{"compound": "reaction (Cp)* → cyclo[CCHCHCHCH]* + H* on Ni/Si-terminated NiSi(010) (axes b < a < c)", "method": "harmonic transition-state theory on rev-vdW-DF2", "remark": "this method missed its lab check on barriers; a much lower path may exist", "log10(k_1/s⁻¹), forward step, T = 200 °C": -0.6, "log10(k_1/s⁻¹), forward step, T = 300 °C": 2.1, "log10(k_1/s⁻¹), forward step, T = 400 °C": 3.9, "log10 of the reverse rate constant in s⁻¹ at 300 °C, per site at unit coverages": 2.9}
{"compound": "hydroxylated anatase TiO2(001), with 4.7 terminal OH per nm²", "system": "Ti atom (in Cl2HOTi; bonded to O and 2 Cl, and to 2 O of the surface) of the adsorbed product of the step O-TiCl3* + H2O → O-TiCl2(OH)* + HCl (earlier: TiCl4 binds at O-H and loses Cl as HCl), coverage 0.78 per nm²", "method": "r2SCAN ΔSCF on r2SCAN+rVV10 geometries", "remark": "its lab check passed, but had no case like this; the real surface's full reconstruction is left out; the product may have lower forms; less sure for a transition metal in a compound", "initial-state term of ΔE_B(Ti 2p3/2) relative to the substrate line [eV]": -0.38}
{"compound": "gas-phase reaction GeMe3(iBu) → GeHMe3 + Me2C=CH2", "method": "CCSD(T)//PBE0-D3(BJ)", "remark": "not checked against measurements", "molar enthalpy of reaction, Δ_rH_m, at 298 K [kJ mol⁻¹]": 96.8}
{"compound": "zinc-doped ZrO₂ in the polar Pca2_1 phase, Zn on 9.38% of cation sites with compensating V_O on 4.69% of O sites", "system": "0 GPa, Zr₂₉Zn₃O₆₁ quasirandom supercell, single configuration", "method": "r2SCAN+rVV10", "average Bader charge of Zn [e]": 1.37, "average Bader charge of Zr [e]": 2.68, "average Bader charge of O [e]": -1.34}
{"compound": "splitting of AlH(CH₃)I* into AlHI* and CH₃* on the Al₃Ti(110) surface with aluminum as the outermost layer", "method": "optB88-vdW//rev-vdW-DF2", "remark": "the same calculation in rev-vdW-DF2 missed its lab check; the top lies below the separated reactants or products", "intrinsic activation energy of the surface step, from the adsorbed reactant [eV]": 0.40, "apparent activation energy relative to the gas-phase reactant [eV]": -1.49}
{"compound": "C (carbon)", "space_group": "Fd-3m, No. 227", "system": "substitutional Si atom (Si_{C}), charge 0, atom: C with 3 C at 1.52 Å and 1 Si at 1.72 Å, 1.7 Å from the defect", "method": "PBEsol ΔSCF on r2SCAN geometries", "remark": "such values missed their lab check; r2SCAN's shift here is over 100% off that measured for like bonds", "C 1s XPS chemical shift relative to the defect-free host [eV]": -1.14}
{"compound": "rhombohedral germanium(II) telluride", "system": "Al in an interstitial position (Alᵢ)", "method": "r2SCAN+rVV10", "remark": "this charge state isn't settled", "closest aluminum–tellurium distance, charge state +3 [Å]": 2.68, "closest aluminum–germanium distance, charge state +1 [Å]": 2.44}
{"compound": "gas-phase dissociative electron attachment e⁻ + Ti(NH2)3(NMe2) → Ti(NH2)3 + NMe2⁻", "method": "B2GP-PLYP-D3(BJ)//ωB97X-D3(BJ)", "remark": "not checked against measurements", "reaction threshold energy from thermochemistry at 0 K [eV]": 2.92}
{"compound": "wurtzite GaN", "space_group": "P63mc", "system": "Cr on Ga's site, charge +1, 2 unpaired electrons, no free-carrier scattering, averaged over directions", "method": "PBEsol (partly with r2SCAN force constants) + T-matrix and Boltzmann transport", "remark": "the same calculation in r2SCAN missed its lab check on dopants that give free carriers; the defect's scattering is probably a little low; leaves out scattering by the defect's spin or reorientation; the change in the bonds probably reaches beyond the atoms calculated; from a small supercell, whose images affect the defect strongly", "κ_ph (T = 300 K, n_def = 1 × 10¹⁷ cm⁻³) [W/(m·K)]": 224, "κ_lat(300 K) at a defect concentration of 1×10¹⁸ cm⁻³ [W/(m·K)]": 224, "phonon thermal conductivity at room temperature and a defect density of 1 × 10¹⁹ cm⁻³ [W/(m·K)]": 217, "k_ph (300 K, defect conc. 1e20 cm⁻³) [W/(m·K)]": 176, "κ_lat(300 K) at a defect concentration of 1×10²¹ cm⁻³ [W/(m·K)]": 97.4}
{"compound": "cleavage of free SeO₃⁺ into SeO₂ and O with the charge retained on the O fragment", "method": "ωB97M-V//ωB97X-D3(BJ)", "remark": "not checked against measurements", "ΔE_diss(0 K) [eV]": 3.23}
{"compound": "bare monoclinic HfO2(-111)", "system": "surface Hf atom (bonded to 6 O, and to N of the adsorbate; 1.2 Å below the adsorbate-free surface's top heavy atom) beside reacted SiMe3(NHSiMe3) (split into C3H9Si (on O) and C3H10NSi (on Hf)), coverage 0.76 per nm²", "method": "r2SCAN on r2SCAN+rVV10 geometries", "remark": "other products may be lower", "ground-state Bader charge of Hf [e]": 2.61, "Hf Bader charge (core-hole state, incl. hole charge) [e]": 2.73}
{"compound": "(2×1)-reconstructed Si(100) surface with each dimer atom capped by one Cl", "system": "surface Si atom (bonded to 3 Si, and to C of the adsorbate; 1.9 Å below the adsorbate-free surface's top heavy atom) beside reacted GaMe3 (split into C2H6ClGa (with Cl from the slab, with no bond to the surface) and CH3 (on Si)), 0.85 nm⁻² coverage", "method": "r2SCAN+rVV10", "remark": "other products may be lower", "min. Si-Si bond distance [Å]": 2.36, "d_max(Si–Si) [Å]": 2.41, "r(Si_surf–C_ads) [Å]": 1.88}